Computed values

| crystal | system | method | remark | result |
|---|---|---|---|---|
| SOCl2 adsorbed on fluorinated monoclinic HfO2(-111), with 18.3 F per nm² | coverage 0.76 per nm², intact | r2SCAN+rVV10 | the surface is metastable, as it has a lower form; a bond of the surface opens | deformation energy of the substrate 0.44 eV; deformation energy of the adsorbate 0.06 eV; interaction energy between the distorted adsorbate and distorted surface -1.28 eV; E_ads,nl (nonlocal dispersion part of the adsorption energy) -0.36 eV; adsorption-induced change in zero-point energy 0.04 eV; highest harmonic vibrational frequency of the adsorbate 1181 cm⁻¹ |
| 4H-SiC | F–vacancy defect pair (F_C–V_Si), 4H polytype, charge +1, spin 1, on the hexagonal site of Si and the quasi-cubic site of C, about Cs symmetry, nucleus: F with 2 Si at 1.88 Å, part of the defect, 3.27 Å from the atom with the most spin | HSE06 | rough, as it's sensitive to the k-mesh; in a test radical the isotropic part was over 25% off the all-electron value | smallest-magnitude principal value of the ¹⁹F hyperfine tensor -17.1 MHz; ¹⁹F principal hyperfine coupling constant (intermediate in magnitude) -17.9 MHz; largest-magnitude principal value of the ¹⁹F hyperfine tensor -20.4 MHz; core spin-polarization component of the ¹⁹F isotropic HFCC -1.20 MHz |
| fcc Cu | Be substitutional | PBEsol | this method missed its lab check | isotropic elastic dipole (positive for lattice expansion) -2.9 eV |
| surface-bound CCCCC on silicon-terminated C54-TiSi2(111) | - | RPBE//rev-vdW-DF2 | the same calculation in rev-vdW-DF2 missed its lab check | formation energy relative to CH4(g) and H2(g) 9.69 eV |
| bare Si(100), with buckled dimers (p(2×2)) | B2H6 adsorbed, 1.18 nm² cell | transition-state theory on HSE06-D3(BJ)//r2SCAN+rVV10 | not checked against measurements | Arrhenius desorption activation energy of the intact molecule at 250 °C 0.42 eV; log10 of the rate coefficient for molecular desorption in s⁻¹ at 150 °C 10.4; log10 of the rate coefficient for molecular desorption in s⁻¹ at 250 °C 11.4; log10 of the rate coefficient for molecular desorption in s⁻¹ at 350 °C 12.0; log10 of the rate coefficient for molecular desorption in s⁻¹ at 450 °C 12.5 |
| shorted FeCAP made of (111)-oriented Pca21 ZrO2 and (0001)-oriented, nitrogen-terminated WN electrodes | 6 cation planes thick, NiAs-type WN strained to fit the film, abrupt single-domain model, polarization counted from cubic fluorite | HSE06 band edges on the r2SCAN+rVV10 line-up | this method missed its lab check; an electrode reconstructed | φBn at the interface where P points from the electrode into the film 4.06 eV; electron Schottky barrier height with polarization pointing toward the interface 3.15 eV; EF − EV at the interface that the polarisation points away from 1.37 eV; hole barrier Φh at the interface with positive bound polarization charge 2.29 eV |
| gaseous AlMe2Br | name: bromodimethylaluminium | PBE0-D3(BJ)//ωB97X-D3(BJ) | - | VIE 9.64 eV; adiabatic ionization energy (AIE) 9.27 eV |
| bare (100) face of TiN | reaction Zr(NMe2)4 → C8H23N4Zr* + H* (by C-H scission, on the surface's metal atoms; Zr(NMe2)4 = tetrakis(dimethylamido)zirconium) at a full inhibitor layer of bis(dimethylamino)dimethylsilane (bound by SiMe2(NMe2)2 → SiC4H12N* + C2H6N*; 1.1 per nm²), less one molecule per cell,, 1.78 nm² cell, gas at 10 Pa | transition-state theory on rev-vdW-DF2//r2SCAN+rVV10 | not checked against measurements; assumes that the H is carried off; its electronic state is in doubt; with estimated vibrations | log10(r_net / s⁻¹) per site at 150 °C, competing reactions neglected -3.4; log10(r_net / s⁻¹) per site at 250 °C, competing reactions neglected -0.3; log10(r_net / s⁻¹) per site at 350 °C, competing reactions neglected 1.8 |
| the reaction Ru(CH3CH(CH2)CH3)Cl(CO)3* → Ru(CH3C(CH2)CH3)Cl(CO)3* + H* on Al-terminated RuAl(100) | - | harmonic transition-state theory on RPBE//rev-vdW-DF2 | the barrier may be too low, as DFT didn't follow the whole path; a much lower path may exist; no saddle was found on the path | log10 of the rate constant of the forward reaction in s⁻¹ at 200 °C -1.4; log10 of the rate constant of the forward reaction in s⁻¹ at 300 °C 1.1; log10 of the rate constant of the forward reaction in s⁻¹ at 400 °C 2.9; log10 of the reverse rate coefficient in s⁻¹ per surface site at 300 °C, for unit coverages of the reacting species 4.5 |
| Sc-substituted wurtzite GaN (16.7% cation-site substitution) | stress-free, one quasi-random Ga40Sc8N48 cell | LDA | not checked against measurements | k_t² 4.5 % |
| complexation equilibrium [Cu(H2O)6]²⁺ + C4H4O6²⁻ ⇌ [Cu(C4H4O6)(H2O)3] + 3 H2O in water | ligand, in any protonation state: L-tartrate | ωB97M-V/SMD//B3LYP-D4 with 12 explicit outer waters | this method missed its lab check; the method's mean absolute error on like measurements is 1.8 log units | log K for binding at 25 °C 9.8; standard free energy of reaction (ΔG°_r, 25 °C) -56.0 kJ/mol |
| reaction NFBr2(g) + e⁻ → NFBr⁻(g, weakly bound fragment complex) + Br(g) | - | r2SCAN-D4//ωB97X-D3(BJ) | not checked against measurements | 0 K thermochemical limit for the reaction -0.83 eV |
| antimony–nitrogen-vacancy complex, with antimony on the boron sublattice, in a free-standing hexagonal BN monolayer | - | r2SCAN+rVV10 | such values missed their lab check | charge-state transition level (+/0) referenced to the VBM 1.07 eV; CTL (+1/0) w.r.t. vacuum -4.98 eV; charge-state transition level (0/−) referenced to the VBM 3.21 eV; CTL (0/-1) w.r.t. vacuum -2.83 eV |
| reaction MoH2Cp2(g) + 2 CH3CH(CH3)OH(g) → Mo(s) + 2 cyclo[CH2CH2CH2CHCH](g) + 2 CH3C(CH3)O(g) | - | rev-vdW-DF2 | this method missed its lab check, putting depositions too far uphill | reaction energy without zero-point or thermal corrections -0.71 eV; ΔG_rxn (200 °C, each gas at 1 bar) -1.66 eV; ΔG_rxn (300 °C, each gas at 1 bar) -1.87 eV; ΔG_rxn (400 °C, each gas at 1 bar) -2.08 eV |
| gas-phase reaction Al(N(CH3)2)2(acac) → Al(N(CH3)2)2(CH3) + CH3C(O)CHCO | acac: acetylacetonate | r2SCAN+rVV10//PBE0-D3(BJ) | not checked against measurements | molar reaction enthalpy at 298 K 340.0 kJ/mol |
| 0°-aligned MoSe2 homobilayer with a lateral offset midway between those of AbA BcB and AbA CaC stacking | under a vertical pressure of 8 GPa, sites lettered from the bottom, anions in capitals | r2SCAN+rVV10 | not checked against measurements | relative enthalpy ΔH with respect to AbA BcB stacking 61.28 meV per unit cell; interlayer gap Δz between the interfacial atomic planes 2.801 Å |